{"formula": "amorphous InGaZnO4 (cooled at 3 K/ps)", "case": "In atom (with a share of the trapped electrons; neighbours O at 2.05, 2.20 and 2.29 Å; H at 1.79 Å; nearest metal In at 2.85 Å; 1.79 Å from the defect) at an O vacancy holding one H (charge -1; as H on metal; the missing O was bonded to 3 In; nearest metals In at 1.9 Å, In at 1.9 Å, In at 2.0 Å, Zn at 2.9 Å and Ga at 3.5 Å)", "xc": "HSE06 on r²SCAN geometries", "remark": "such values missed their lab check, which had only other elements; a learned potential made the glass; metals trap two of the electrons, and in HSE06 such forms are almost never as stable as charge +1; includes a lasting rearrangement of the glass", "QCC C_Q for In-115 [MHz]": 220, "quadrupole asymmetry parameter η": 0.68}